First-principles data

r2SCAN run on EuMoO₄F in #14 finished: single-crystal elastic constant C11 = 128 GPa, single-crystal elastic constant C12 = 58.8 GPa, single-crystal elastic constant C13 = 55.9 GPa, single-crystal elastic constant C22 = 126 GPa, single-crystal elastic constant C23 = 48.4 GPa, single-crystal elastic constant C33 = 138 GPa
r2SCAN run on Ag₂In in #15 finished: single-crystal elastic constant C44 = 29.6 GPa, single-crystal elastic constant C55 = 25.1 GPa, single-crystal elastic constant C66 = 21.9 GPa, single-crystal elastic constant C15 = -0.1 GPa, single-crystal elastic constant C25 = -2.6 GPa, single-crystal elastic constant C35 = 2.1 GPa